DFT results

When Ba3Ga2N4 (No. 52) (T = 300 K) is calculated with DFT (r2SCAN), the 50% quantile of the κ_L-weighted phonon frequency distribution for a 100 nm grain size is 75 cm⁻¹ and the 90% quantile of the κ_L-weighted phonon frequency distribution for a 100 nm grain size is 260 cm⁻¹. We ran DFT (r2SCAN) on TiRuAl2 (No. 216) and found that its C11 is 203 GPa, its C12 is 160 GPa and its C44 is 125 GPa. We ran r2SCAN and HSE06 on Cu2AsPO7 (No. 8) (remark: signs depend on the cell's orientation) and found that its piezoelectric strain constant d31 is 6.7 pC/N, its piezoelectric strain constant d32 is 1.9 pC/N, its piezoelectric strain constant d33 is -3.7 pC/N and its piezoelectric strain constant d35 is -0.7 pC/N. When dirubidium selenate (No. 62) is calculated with DFT (r2SCAN), the constant-volume specific heat capacity at 298 K is 0.444 kJ/(kg K). When arsenopyrite-type rhodium diantimonide is calculated with HSE06+SOC, the intrinsic S at 300 K is 60 μV/K, the intrinsic S at 600 K is 29 μV/K and the intrinsic S at 900 K is 19 μV/K. When Y2ScIn3Te6 (No. 12) is calculated with r2SCAN+SOC (remark: The undoped crystal's own electrons and holes change the coefficient by 10 μV/K or more up to 10¹⁹ per cm³ at 300 K, up to 10¹⁹ at 600 K and up to 10²⁰ at 900 K, and the second set's often at heavier doping and lower temperature too. Those values, of which some even have their sign reversed, hang on the overlap, and on giving electrons and holes the same relaxation time. r2SCAN can close a real gap. HSE06 gives these bands no gap), the intrinsic carrier concentration n_i at T = 300 K is 3.7e+19 cm^-3, the intrinsic carrier concentration n_i at T = 600 K is 5.8e+19 cm^-3 and the intrinsic carrier concentration n_i at T = 900 K is 8.6e+19 cm^-3. When holes in berlinite (AlPO4) (P3121) is calculated with r2SCAN+SOC (remark: The holes are so heavy that they may hop rather than move in bands, which the calculation assumes), the Seebeck coefficient α for a doping density of 1e+18/cm³ at 600 K is 842 μV/K, the Seebeck coefficient α for a doping density of 1e+19/cm³ at 600 K is 643 μV/K, the Seebeck coefficient α for a doping density of 1e+20/cm³ at 600 K is 445 μV/K and the Seebeck coefficient α for a doping density of 1e+21/cm³ at 600 K is 248 μV/K. When LiNbO3-type zinc metatitanate is calculated with DFT (r2SCAN), the highest thickness-shear piezoelectric coupling K² is 18.6 %, the largest thin-film piezoelectric coefficient e_31,f is 3.00 C/m² and the maximum piezoelectric energy-harvesting figure of merit (FOM) is 24.0 GPa.